Simulation summary

## titanium(IV) carbide (TiC) in Fm-3m, H bound to the Ti vacancy, H next to 5 Ti, host C displaced off the lattice sites
r²SCAN+rVV10 on rescaled r²SCAN geometries results
remark: not checked against measurements; the lone vacancy reconstructs, with host C displaced off the lattice sites
binding energy of interstitial hydrogen to the vacancy excluding ZPE (positive for attraction): 1.82 eV
vacancy trap binding energy for the hydrogen interstitial (attraction positive, r2SCAN ZPVE included): 1.96 eV